Computed values

When the orthorhombic-I hafnium dioxide (010) surface (#61) (15.0 Å thick film) is calculated with PBEsol, the γ_surf is 1.92 J m-2. We ran rVV10 on a 2D sheet of CrSb3S8 (#166) (1 monolayer) and found that its work function φ is 5.65 eV.